Simulation summary

We ran r²SCAN+rVV10//rev-vdW-DF2 on the reaction Ru(chd)* → Ru(cyclo[CH2CHCHCHCHCH])* + H* on Ru(10-15) (chd: 1,3-cyclohexadiene) (remark: the same calculation in rev-vdW-DF2 missed its lab check) and found that its reaction barrier measured from the adsorbed reactant is 0.31 eV. We ran RPBE//rev-vdW-DF2 on the reaction Ni(iPr-amd)* → Ni(CH3CH(CH3)NC(CH3)NC(CH3)CH3)* + H* on Ni-terminated δ-Ni2Si(100) (axes b < a < c) (iPr-amd: N,N'-diisopropylacetamidinate) and found that its reaction barrier measured from the adsorbed reactant is 0.25 eV. We ran optB88-vdW//rev-vdW-DF2 on the dissociation of adsorbed SiH3Cl into adsorbed SiH3 and Cl on O-covered, Si-terminated tetragonal MoSi2(112) (12.1 O nm⁻²) (1.24 nm² surface supercell) (remark: the same calculation in rev-vdW-DF2 missed its lab check on clean surfaces' barriers; the surface itself rearranges; the layer has a lower arrangement that the search missed; may include a further rebuilding of the surface) and found that its reaction barrier measured from the adsorbed reactant is 1.25 eV and its reverse reaction barrier with respect to separately adsorbed products is 1.11 eV. We ran rev-vdW-DF2 on CH* → C* + H* on Rh(211) (remark: this method missed its lab check) and found that its reaction barrier measured from the adsorbed reactant is 0.72 eV. We ran RPBE//rev-vdW-DF2 on the surface step Ni(PF3)(ads) → Ni(ads) + PF3(ads) on NiSi2(111) with Si termination (remark: the top lies below the separated reactants or products) and found that its reaction barrier measured from the adsorbed reactant is 1.03 eV. We ran r²SCAN+rVV10//rev-vdW-DF2 on CH2CH* dissociation into CH2* and CH* on Mo(110) (remark: the same calculation in rev-vdW-DF2 missed its lab check; the barrier may be far too high, as the path may not begin at the reactant's lowest pose; only an estimate, as no saddle converged) and found that its reaction barrier measured from the adsorbed reactant is 0.90 eV. We ran optB88-vdW//rev-vdW-DF2 on the reaction cyclo[C(CH3)(NCH3)N(CH3)Si]* → SiN(C(CH3)(NCH3))(CH3)* on Ir(111) (remark: the same calculation in rev-vdW-DF2 missed its lab check) and found that its reaction barrier measured from the adsorbed reactant is 0.39 eV. We ran optB88-vdW//rev-vdW-DF2 on CH3C(C)(CH3)NH2* dissociation into CH3C(C)CH3* and NH2* on Ni(111) (remark: the same calculation in rev-vdW-DF2 missed its lab check) and found that its reaction barrier measured from the adsorbed reactant is 1.06 eV. When HCl* → Cl* + H* on Al/Sc-terminated Al3Sc(111) is calculated with rev-vdW-DF2 (remark: this method missed its lab check; the path may rise further; probably too high; only an estimate, as no saddle converged), the reaction barrier measured from the adsorbed reactant is 0.00 eV and the transition-state energy referenced to the vapour-phase reactant is -0.36 eV. When the reaction CH3CH(CH3)CH(CH3)CH3* → CH3CH(CH3)C(CH3)CH3* + H* on Al-terminated RuAl(100) is calculated with r²SCAN+rVV10//rev-vdW-DF2 (remark: the same calculation in rev-vdW-DF2 missed its lab check), the reaction barrier measured from the adsorbed reactant is 1.78 eV and the transition-state energy referenced to the vapour-phase reactant is 1.26 eV. When the fragmentation of surface-bound SiH3SiH2SiH2 into surface-bound SiH3SiH2 and SiH2 on the Si-terminated (021) plane of C49-type TiSi2 (a shortest, b longest) is calculated with RPBE//rev-vdW-DF2, the reaction barrier measured from the adsorbed reactant is 0.55 eV. When dissociation of adsorbed SiH2I into adsorbed SiH2 and an adsorbed I atom on Si-terminated IrSi(011) (axes b < a < c) is calculated with RPBE//rev-vdW-DF2, the reaction barrier measured from the adsorbed reactant is 0.13 eV. When the reaction of adsorbed cyclopentadienyl to give adsorbed CHCHCHCHCH on the (0001) surface of cobalt is calculated with optB88-vdW//rev-vdW-DF2 (remark: the same calculation in rev-vdW-DF2 missed its lab check), the reaction barrier measured from the adsorbed reactant is 0.86 eV. When the dissociation of adsorbed TiCl4 into adsorbed TiCl3 and Cl on the N/Ti-terminated TiN(100) surface is calculated with RPBE//rev-vdW-DF2, the reaction barrier measured from the adsorbed reactant is 1.13 eV and the transition-state energy referenced to the vapour-phase reactant is -0.95 eV. When the dissociation of adsorbed CH3CCHCCH2 into adsorbed CH2CCHCCH2 and H on the Al/Ni-terminated NiAl(110) surface is calculated with optB88-vdW//rev-vdW-DF2 (remark: the same calculation in rev-vdW-DF2 missed its lab check), the reaction barrier measured from the adsorbed reactant is 0.79 eV. When the dissociation of adsorbed CH3NHCCH2 into adsorbed CH2CNHCH2 and H on the Co/Si-terminated CoSi(100) surface is calculated with r²SCAN+rVV10//rev-vdW-DF2 (remark: the same calculation in rev-vdW-DF2 missed its lab check; the slab's lower magnetic state isn't used), the reaction barrier measured from the adsorbed reactant is 0.93 eV. We ran rev-vdW-DF2 on splitting of chemisorbed CFCCHC(CF2)O into adsorbed CF2CCHCCF and an oxygen adatom on Al-terminated θ-CuAl2(001) (remark: this method missed its lab check) and found that its reaction barrier measured from the adsorbed reactant is 1.16 eV. We ran r²SCAN+rVV10//rev-vdW-DF2 on the reaction Mo((CH3)3CN)* → Mo(CH3C(CH2)(CH3)N)* + H* on Mo/N-terminated β-Mo2N(001) (remark: the same calculation in rev-vdW-DF2 missed its lab check; the program warned about an electronic state) and found that its reaction barrier measured from the adsorbed reactant is 0.92 eV. When SiH3Cl(ads) → SiH3(ads) + Cl(ads) on Si-terminated Mo3Si(110) is calculated with rev-vdW-DF2 (remark: this method missed its lab check), the reaction barrier measured from the adsorbed reactant is 0.22 eV and the transition-state energy referenced to the vapour-phase reactant is -1.36 eV. We ran optB88-vdW//rev-vdW-DF2 on the reaction CH2N* → HCN* + H* on Ru/Si-terminated CsCl-type RuSi(110) (remark: the same calculation in rev-vdW-DF2 missed its lab check) and found that its reaction barrier measured from the adsorbed reactant is 1.52 eV.